Simulation summary

Formula & Space group & Case & Theory & Remark & Change in defect formation energy at +2% biaxial strain in the (001) plane, most favorable orientation, charge state 0 [meV] \\
\hline
diamond-cubic Ge & Fd-3m & Nb on Ge's site, in its lowest form at each charge & HSE06 hybrid DFT & a charge isn't stable at this strain & -162 \\